compound	space group	method	calculated absorption edge offset above E_g [eV]	direct absorption edge (α = 10 μm⁻¹) [eV]	direct absorption coefficient at 589 nm [per μm]	ideal solar cell efficiency for a 0.5 μm thick absorber with direct absorption only [%]
KTc(SO₄)₂	R3̄, rhombohedral	r²SCAN shifted to the HSE06 gap	0.08	5.84	0.00	7.5
Li₂CeCmMo₄O₁₆	P4̄, tetragonal	r²SCAN+U shifted to the HSE06 gap	0.61	5.16	0.00	5.3
lithium manganese(III,IV) oxide (LiMn₂O₄)	C2/m, monoclinic	r²SCAN+U shifted to the HSE06 gap	0.37	2.89	0.00	10.9
Ra2Pt3O8	C2/m	r²SCAN shifted to the HSE06 gap	0.14	3.82	0.00	11.3